Cu_4 supported on non-terminated Si(100) with a p(2×2) buckled-dimer structure, most stable structure located, not reacted with the substrate by PBEsol (remark: the same calculation in r2SCAN+rVV10 missed its lab check; may include a change of the surface itself; an atom lies within the surface) => energy to detach one atom as an isolated adatom 0.30 eV
β-Ga2O3 in C2/m, Te on O's site, on the O site with 3 Ga neighbours at a mean 1.91 Å, net spin 1 μB at charge +3 and 0 μB at charge +2 by HISS (remark: one charge is never the lowest (negative U); such values missed their lab check) => relaxation energy (charge +3, from the geometry of charge +2) 1.17 eV, Huang Rhys factor (charge +3, from the geometry of charge +2) 46, effective phonon energy (charge +3, along the +3/+2 configuration coordinate) 21 meV, relaxation energy (charge +2, from the geometry of charge +3) 1.30 eV, Huang Rhys factor (charge +2, from the geometry of charge +3) 49, effective phonon energy (charge +2, along the +3/+2 configuration coordinate) 22 meV
gaseous P(OEt)2, name: diethoxophosphorus by ωB97M-V//ωB97X-D3(BJ) => P 3p share of the extra electron's orbital in the relaxed anion 87 %, O 2p share of the extra electron's orbital in the relaxed anion 6 %, root-mean-square radius of the extra electron's orbital in the relaxed anion 1.8 Å
the gas-phase reaction [ZnCl(NEt2)]2 → 2 ZnCl(NEt2) by PBE0-D3(BJ) (remark: not checked against measurements) => dissociation enthalpy at 298 K 165.4 kJ/mol, reaction entropy at 298 K and 1 bar 198 J/(mol K)